DFT results

Q: What does r2SCAN ΔSCF on r2SCAN+rVV10 geometries give for an N atom (bonded to 2 H and C, and to Ru of the surface; donating 2 H bonds to O) of intact adsorbed tBuNH2 on (2×2)-O_hcp/Ru(0001) at θ_O = 0.25 (adsorption density 0.99 nm⁻²) (remark: not checked against measurements)?
A: The core-level N 1s binding-energy shift (relative to N bonded to 2 H and C in gaseous tBuNH2, after adding the adsorbate-free surface's work function) is -0.10 eV, the initial-state part of the N 1s shift (relative to N bonded to 2 H and C in gaseous tBuNH2, after adding the adsorbate-free surface's work function) is 2.77 eV and the final-state (screening) part of the N 1s shift (relative to N bonded to 2 H and C in gaseous tBuNH2, after adding the adsorbate-free surface's work function) is -2.87 eV.

Q: What does HSE06 ΔSCF on r2SCAN+rVV10 geometries give for an N atom (in C2H6NSn; bonded to 2 C and Sn) of the adsorbed product of the step O-H* + (O)2Sn(NMe2)2* → (O)3Sn(NMe2)* + HNMe2 (earlier: Sn(NMe2)4 binds at O-H and loses NMe2 as HNMe2, then the grafted group loses NMe2 as HNMe2 to another O-H) on am-SiO$_2$ with a surface OH concentration of 4.1 per nm² (adsorption density 0.69 nm⁻²) (remark: not checked against measurements; one small patch, and a learned potential made the glass; the surface is metastable, as it has a lower form; the product may have lower forms)?
A: The core-level N 1s binding-energy shift (relative to N bonded to 2 C and Sn in gaseous Sn(NMe2)4) is 1.00 eV.

Q: What does PBEsol ΔSCF on r2SCAN+rVV10 geometries give for an N atom (in C8H25N4Sn; bonded to 2 C and Sn) of reacted Sn(NMe2)4 (turned into C8H25N4Sn (with H from the slab, on Hf and O)) on am-HfO$_2$ with a surface OH concentration of 6.7 per nm² (adsorption density 0.84 nm⁻²) (remark: not checked against measurements; one small patch, and a learned potential made the glass; other products may be lower)?
A: The core-level N 1s binding-energy shift (relative to N bonded to 2 C and Sn in gaseous Sn(NMe2)4) is -0.96 eV.

Task: estimate the LAK ΔSCF on r2SCAN geometries result for an N atom (bonded to 5 Ti at 2.06 to 2.15 Å; 2.4 Å from the defect's centre; in the electrode's outer plane against the amorphous HfO2) at Al on Hf's site (2.4 Å into the amorphous HfO2 from the electrode's outer plane) in a stack of amorphous layers of HfO$_2$ and SiO$_2$ between TiN(001) contacts with 1.7 × 10¹⁴ cm⁻² of additional oxygen (remark: atoms' shifts narrowly missed their lab check; one small model of the interface; includes a wider rearrangement of the stack).
Answer: core-level N 1s binding-energy shift (relative to the same atom without the defect) -0.13 eV